Calculated properties

compound	symmetry	theory	shortest distance from Ni to its first shell of neighbours [Å]	longest distance from Ni to its first shell of neighbours [Å]
Fe7Ni	C2/m	LDA	2.375	2.401
CoNiGeSi	Pm	LDA	2.236	2.774